Simulation summary

Formula & Symmetry & Method & Result \\
\hline
Zr3Rh4Cu & Pmmm, No. 47 & r2SCAN & mean net atomic charge of Zr from Bader analysis 1.67 e; mean net atomic charge of Rh from Bader analysis -1.22 e; mean net atomic charge of Cu from Bader analysis -0.13 e \\
PuBrF & P4/nmm, No. 129 & r2SCAN+U & mean net atomic charge of Pu from Bader analysis 1.61 e; mean net atomic charge of Br from Bader analysis -0.77 e; mean net atomic charge of F from Bader analysis -0.84 e \\